First-principles data

the reaction Ru(C2H5)* + O* → Ru(CH3CH)* + OH* on Ru(10-11) by r²SCAN+rVV10//rev-vdW-DF2 (remark: the same calculation in rev-vdW-DF2 missed its lab check; the barrier may be too low, as DFT didn't follow the whole path) => energy barrier measured from the isolated adsorbed reactants 1.51 eV
bimolecular surface reaction of N(CH3)2 and N2H4 adsorbates to HN(CH3)2 and NH2NH adsorbates on the (110) face of molybdenum by r²SCAN+rVV10//rev-vdW-DF2 (remark: the same calculation in rev-vdW-DF2 missed its lab check) => energy barrier measured from the isolated adsorbed reactants 0.63 eV
reaction Mo(OH)* + H* → Mo* + H2O* on Si-terminated hexagonal MoSi2(10-11) by rev-vdW-DF2 (remark: this method missed its lab check; the saddle is only one stage's, and another may be higher; DFT didn't follow the whole path) => energy barrier measured from the isolated adsorbed reactants 1.86 eV
reaction Hf(N(CH3)2)(NH2)* + H* → Hf(NH2)* + HN(CH3)2* on Hf/N-terminated HfN(100) by RPBE//rev-vdW-DF2 (remark: the program warned about an electronic state; the saddle is only one stage's, and another may be higher; DFT didn't follow the whole path) => energy barrier measured from the isolated adsorbed reactants 2.43 eV
Zn(C2H5)* + H* → Zn* + C2H6* on the Rh(111) surface by rev-vdW-DF2 (remark: this method missed its lab check; a lower path, on which other bonds change too, may exist) => energy barrier measured from the isolated adsorbed reactants 1.17 eV
*TiF4 + *AlH3 → *AlH3F + *TiF3 on Al-terminated Al3Ti(110) by r²SCAN+rVV10//rev-vdW-DF2 (remark: the same calculation in rev-vdW-DF2 missed its lab check) => energy barrier measured from the isolated adsorbed reactants 1.12 eV
conversion of adsorbed CH3CH2C(O)CHCCHC and adsorbed oxygen into adsorbed CH3CH2C(O)CHCCC and adsorbed OH on Ir(211) by rev-vdW-DF2 (remark: this method missed its lab check) => energy barrier measured from the isolated adsorbed reactants 2.16 eV
reaction of adsorbed Al(CH3)3F with adsorbed TiF3 to give adsorbed Al(CH3)2F and adsorbed Ti(CH3)F3 on Al-terminated γ-TiAl(110) by r²SCAN+rVV10//rev-vdW-DF2 (remark: the same calculation in rev-vdW-DF2 missed its lab check; the energy of spin polarization is rev-vdW-DF2's; a lower minimum lies just before the saddle; the slab's lower magnetic state isn't used) => energy barrier measured from the isolated adsorbed reactants 0.46 eV
H2(ads) + Cl(ads) → HCl(ads) + H(ads) on Al/Rh-terminated RhAl(110) by optB88-vdW//rev-vdW-DF2 (remark: the same calculation in rev-vdW-DF2 missed its lab check) => energy barrier measured from the isolated adsorbed reactants 1.30 eV
reaction Ni(CH2CHCH2)* + H* → Ni* + CH3CHCH2* on Ni-terminated δ-Ni2Si(100) (axes b < a < c) by RPBE//rev-vdW-DF2 (remark: the saddle is only one stage's, and another may be higher; DFT didn't follow the whole path) => energy barrier measured from the isolated adsorbed reactants 0.47 eV
H* + Ru(CH3)F4* → CH4* + RuF4* on Al-terminated RuAl(100) by RPBE//rev-vdW-DF2 (remark: the saddle is only one stage's, and another may be higher; a much lower path may exist; DFT didn't follow the whole path) => energy barrier measured from the isolated adsorbed reactants 1.46 eV
surface reaction TaNCl2(ads) + H(ads) → TaNCl(ads) + HCl(ads) on N-terminated ε-TaN(10-11) by RPBE//rev-vdW-DF2 (remark: only an estimate, as no saddle converged; a reactant or product has no intact minimum) => energy barrier measured from the isolated adsorbed reactants 4.09 eV
conversion of adsorbed OCHNCHO and adsorbed oxygen into adsorbed OCHNCO and adsorbed OH on Cu(111) by RPBE//rev-vdW-DF2 => energy barrier measured from the isolated adsorbed reactants 1.71 eV
the reaction WOF4* + Zn* → WOF3* + ZnF* on W(110) by rev-vdW-DF2 (remark: this method missed its lab check; only an estimate, as no saddle converged; the top lies below the separated reactants or products) => energy barrier measured from the isolated adsorbed reactants -0.18 eV
surface step AlF* + H* → Al* + HF* on a CoAl(110) surface terminated by both Al and Co by r²SCAN+rVV10//rev-vdW-DF2 (remark: the same calculation in rev-vdW-DF2 missed its lab check; the slab's lower magnetic state isn't used) => energy barrier measured from the isolated adsorbed reactants 2.99 eV
reaction H2* + Cl* → HCl* + H* on Ru/Si-terminated CsCl-type RuSi(110) by RPBE//rev-vdW-DF2 => energy barrier measured from the isolated adsorbed reactants 0.72 eV